With SevenNet-l3i5 (machine-learned potential), we obtain for PbTaNbO6 in P-1 (P-1 order with 33% unlike pairs) a formation energy of -2.40 eV per atom. Calculations on FeVAs2O8F2 in P-1 with PBEsol yield a largest spin moment on one atom of 3.741 μB. With MACE-MPA-0 (machine-learned potential), we obtain for RhScBaO6 in P312 an elastic constant C44 of 21.79 GPa, a Poisson's ratio (Hill average) of 0.376, a longitudinal speed of sound in a polycrystal of 4.574 km/s, a transverse speed of sound in a polycrystal of 2.040 km/s and an elastic Debye temperature of 270.4 K. Calculations on Zn6ScY in P4/mmm with WC yield a density of states within about 0.2 eV of the Fermi level of 0.746 states/eV per atom. Calculations on Ir2Ge3 in C2/c with mBEEF yield a calculated band gap of 0.00 eV. Calculations on PdCo2VN in P4/mmm with MGGAC yield a calculated band gap of 0.00 eV. With PET-OMat-S (machine-learned potential), we obtain for Cu2YBaSi2 in P-3m1 (remark: without LO-TO splitting) a highest zone-center phonon frequency of 272 cm⁻¹. With PET-OMat-S (machine-learned potential), we obtain for Mo5Cr3 in P4/mmm an elastic constant C44 of 81.40 GPa, a Poisson's ratio (Hill average) of 0.315, a longitudinal speed of sound in a polycrystal of 6.298 km/s, a transverse speed of sound in a polycrystal of 3.273 km/s and an elastic Debye temperature of 449.7 K. Calculations on Nb3Se2 in I4/mmm with r2SCAN+D3(BJ) yield a volume of 19.2 Å³ per atom. Calculations on NiCo3 in P6_3/mmc (at 8 GPa) with r2SCAN yield a density of states within about 0.2 eV of the Fermi level of 0.501 states/eV per atom, a spin polarisation near the Fermi level of -51.16 % and a largest spin moment on one atom of 1.809 μB. Calculations on CaO6Br2 in C2/c with SevenNet-0 (machine-learned potential) yield a volume of 15.9 Å³ per atom. Calculations on In2Ag2Y in I4/mmm with HSE06 (remark: without LO-TO splitting) yield a highest zone-center phonon frequency of 197 cm⁻¹. Calculations on Pb5Sn6Si5 in P3m1 with MACE-MPA-0 (machine-learned potential) yield a formation energy of 0.27 eV per atom. Calculations on Ni2Pt3Fe2 in Cm with PBEsol yield a formation energy of -0.10 eV per atom. Calculations on W5Mo2 in R-3m with r2SCAN yield a bulk modulus of 305 GPa. With r2SCAN+D3(BJ), we obtain for PbBa2S3 in P-3m1 (remark: doubtful) a hole mass (harmonic mean over directions) of 0.531 m_e.